Calculated properties

## H_1 on Cu(111)
GGA-PBEsol results
remark: the same calculation in r2SCAN+rVV10 missed its lab check on barriers
hopping diffusion barrier in the easiest direction: 0.139 eV

## a single Mo adatom on Mo(110) with Ag in a quarter of its top layer
GGA-PBEsol results
remark: not checked against measurements; the added element's arrangement is assumed
hopping diffusion barrier in the easiest direction: 1.789 eV
barrier for exchange with a surface atom: 1.535 eV

## a single Pd adatom on W(211)
r2SCAN+rVV10 results
remark: this method missed its lab check on barriers; the program warned about an electronic state; the slab's magnetism may be an artefact
hopping diffusion barrier in the easiest direction: 0.338 eV
hopping diffusion barrier in the second easiest direction: 1.047 eV

## single Mo adatom on Ru(0001) with In in a quarter of its top layer
RPBE results
remark: not checked against measurements; the added element's arrangement is assumed
hopping diffusion barrier in the easiest direction: 1.968 eV
barrier for exchange with a surface atom: 2.060 eV

## single Cu adatom on Co(0001) with Ge in a quarter of its top layer
r2SCAN+rVV10 results
remark: not checked against measurements; the added element's arrangement is assumed
hopping diffusion barrier in the easiest direction: 0.312 eV

## isolated Ir adatom on Rh(111) under 3% biaxial tensile strain
GGA-PBEsol results
remark: not checked against measurements; functionals disagree on its spin
hopping diffusion barrier in the easiest direction: 0.494 eV